crystal  case  method  remark  (0/-2) charge transition level above the VBM of 4H-SiC [eV]
O interstitial near SiO2 on polar-face 4H-SiC  4.9 Å into the 4H-SiC from interface 2, the C face, (000-1), of 4H-SiC against SiO2, bonded to 1 C + 2 Si at charge +2, bonded to 3 Si at charge -2  TASK  one site in one model; the same calculation in HSE06 missed its lab check  2.48